triclinic Hf15VO32 (P1) / r2SCAN / shear modulus: 98 GPa / Young modulus: 255 GPa
B2 RhGa (Pm-3m), (110) surface, slab: large / RPBE / RPBE ΔE_ads(*H): -0.17 eV / RPBE ΔE_ads(*S): -0.869 eV / RPBE adsorption energy difference E_ads(H) − E_ads(S): 0.70 eV